Formula  Space group  Functional  Result
α-BiB3O6  -  DFT-r2SCAN  average net Bader charge per Bi atom 2.07 e; average net Bader charge per B atom 2.43 e; average net Bader charge per O atom -1.56 e
Mg-Cu-Al compound MgCuAl  Cmcm  DFT-r2SCAN  average net Bader charge per Mg atom 1.55 e; average net Bader charge per Cu atom -2.20 e; average net Bader charge per Al atom 0.65 e
zirconium oxide Zr3O  P6_322  DFT-r2SCAN  average net Bader charge per Zr atom 0.50 e; average net Bader charge per O atom -1.50 e
Be2(BO3)(OH)  Pbca  DFT-r2SCAN  average net Bader charge per Be atom 1.76 e; average net Bader charge per H atom 0.60 e; average net Bader charge per B atom 2.43 e; average net Bader charge per O atom -1.64 e
YMg2Au  F-43m  DFT-r2SCAN  average net Bader charge per Y atom 1.43 e; average net Bader charge per Mg atom 0.96 e; average net Bader charge per Au atom -3.35 e
Mg-Rh-Ag compound Mg6RhAg  I4/mmm  DFT-r2SCAN  average net Bader charge per Mg atom 0.92 e; average net Bader charge per Rh atom -3.67 e; average net Bader charge per Ag atom -1.82 e
C26H31NO4  P1  r2SCAN+rVV10  average net Bader charge per C atom 0.16 e; average net Bader charge per H atom 0.05 e; average net Bader charge per O atom -1.16 e; average net Bader charge per N atom -1.10 e
C10H16N2O8  P-1  r2SCAN+rVV10  average net Bader charge per C atom 0.73 e; average net Bader charge per H atom 0.32 e; average net Bader charge per O atom -1.25 e; average net Bader charge per N atom -1.16 e